DFT results

- Ru2Rh4In5Ga (I4mm), +2% uniaxial strain along [110]: HSE06 hybrid DFT D(E) averaged from about 0.4 eV below to about 0.4 eV above E<sub>F</sub> 0.228 states/eV per atom, strain-induced change in total energy 3.352 meV per atom, axial stress under uniaxial loading (tensile positive) 3.438 GPa
- Sc2O (Fddd): MS-PBEl D(E) averaged from about 0.4 eV below to about 0.4 eV above E<sub>F</sub> 0.625 states/eV per atom
- cubic CoAl<sub>2</sub> (#225): r2SCAN+rVV10 D(E) averaged from about 0.4 eV below to about 0.4 eV above E<sub>F</sub> 0.577 states/eV per atom
- monoclinic TaNbPt<sub>2</sub>S<sub>6</sub>Se<sub>2</sub> (#8), -4.5% biaxial strain in the (001) plane: DFT-LDA D(E) averaged from about 0.4 eV below to about 0.4 eV above E<sub>F</sub> 0.398 states/eV per atom
- orthorhombic TiRh (#65): r2SCAN meta-GGA D(E) averaged from about 0.4 eV below to about 0.4 eV above E<sub>F</sub> 0.886 states/eV per atom, polarization-averaged intraband plasma energy 4.802 eV, ρ<sub>0λ</sub> averaged over transport directions 8.572 10⁻¹⁶ Ω m²
- trigonal TiTa<sub>2</sub>V<sub>3</sub>N<sub>6</sub> (#156): r2SCAN+D3(BJ) D(E) averaged from about 0.4 eV below to about 0.4 eV above E<sub>F</sub> 0.316 states/eV per atom
- hexagonal Ti<sub>3</sub>Hf (#194): r2SCAN meta-GGA D(E) averaged from about 0.4 eV below to about 0.4 eV above E<sub>F</sub> 1.100 states/eV per atom, maximum phonon frequency at Γ (simulation cell) 243.7 cm⁻¹
- tetragonal HfPt<sub>2</sub>Au (#139): vdW-DF2 D(E) averaged from about 0.4 eV below to about 0.4 eV above E<sub>F</sub> 0.339 states/eV per atom
- trigonal Hf<sub>2</sub>Ti<sub>3</sub>ZrN<sub>6</sub> (#164): r2SCAN+rVV10 D(E) averaged from about 0.4 eV below to about 0.4 eV above E<sub>F</sub> 0.380 states/eV per atom
- tetragonal Sc<sub>2</sub>PdZn (#123): AM05 D(E) averaged from about 0.4 eV below to about 0.4 eV above E<sub>F</sub> 0.739 states/eV per atom
- monoclinic In<sub>6</sub>BiPt<sub>3</sub> (#8): DFT (PBEsol) D(E) averaged from about 0.4 eV below to about 0.4 eV above E<sub>F</sub> 0.352 states/eV per atom, maximum phonon frequency at Γ (simulation cell) 206.5 cm⁻¹
- hexagonal ZrAuGe (#187): rev-vdW-DF2 D(E) averaged from about 0.4 eV below to about 0.4 eV above E<sub>F</sub> 0.486 states/eV per atom
- L12 Fe3Al (Pm-3m): HSE06 hybrid DFT D(E) averaged from about 0.4 eV below to about 0.4 eV above E<sub>F</sub> 0.459 states/eV per atom, spin polarization P close to the Fermi level -41.65 %, largest local spin magnetic moment μ<sub>spin</sub> 3.000 Bohr magnetons [experiment: Fe3Al (phase not stated): ordered moment 1.46 μB (for Fe, Fe_A site, simple-cubic sublattice, neutron diffraction)]
- BaNiO₃ (Pm-3m, cubic): r2SCAN meta-GGA D(E) averaged from about 0.4 eV below to about 0.4 eV above E<sub>F</sub> 0.908 states/eV per atom, maximum phonon frequency at Γ (simulation cell) 390.0 cm⁻¹, largest local spin magnetic moment μ<sub>spin</sub> 1.064 Bohr magnetons
- hexagonal VB<sub>2</sub>: WC D(E) averaged from about 0.4 eV below to about 0.4 eV above E<sub>F</sub> 0.401 states/eV per atom
- rhombohedral LaPb<sub>3</sub> (#166): DFT (PBEsol) (remark: doubtful) D(E) averaged from about 0.4 eV below to about 0.4 eV above E<sub>F</sub> 0.670 states/eV per atom
- NbV2 (I41/amd): DFT (PBEsol) D(E) averaged from about 0.4 eV below to about 0.4 eV above E<sub>F</sub> 1.266 states/eV per atom
- hexagonal TiMo<sub>2</sub>GaC<sub>2</sub> (#194): DFT (PBEsol) D(E) averaged from about 0.4 eV below to about 0.4 eV above E<sub>F</sub> 0.433 states/eV per atom, VRH shear modulus G 141.6 GPa, Young's modulus (Voigt–Reuss–Hill average) 355.4 GPa, elastic stiffness coefficient c<sub>11</sub> 418.3 GPa, elastic stiffness coefficient c<sub>12</sub> 155.8 GPa, elastic stiffness coefficient c<sub>13</sub> 157.8 GPa
- fluorite-type PtAl<sub>2</sub> (#225): r2SCAN meta-GGA D(E) averaged from about 0.4 eV below to about 0.4 eV above E<sub>F</sub> 0.384 states/eV per atom
- trigonal InGa<sub>5</sub>P<sub>3</sub>Bi<sub>3</sub> (#156): r2SCAN meta-GGA D(E) averaged from about 0.4 eV below to about 0.4 eV above E<sub>F</sub> 0.188 states/eV per atom
- C15 TaV2 (Fd-3m): r2SCAN meta-GGA D(E) averaged from about 0.4 eV below to about 0.4 eV above E<sub>F</sub> 1.393 states/eV per atom
- monoclinic Ta<sub>4</sub>Te<sub>5</sub>Se<sub>3</sub> (#8): DFT-LDA D(E) averaged from about 0.4 eV below to about 0.4 eV above E<sub>F</sub> 0.544 states/eV per atom
- MgZnHf4In6 (C2/m): r2SCAN meta-GGA D(E) averaged from about 0.4 eV below to about 0.4 eV above E<sub>F</sub> 0.359 states/eV per atom, maximum phonon frequency at Γ (simulation cell) 261.5 cm⁻¹, energy relative to the composition-weighted average of MgHf<sub>2</sub>In<sub>3</sub> and ZnHf<sub>2</sub>In<sub>3</sub> in their Cmmm forms 4.400 meV per atom
- triclinic Nb<sub>2</sub>Au (#2): DFT (PBEsol) D(E) averaged from about 0.4 eV below to about 0.4 eV above E<sub>F</sub> 0.900 states/eV per atom, maximum phonon frequency at Γ (simulation cell) 225.4 cm⁻¹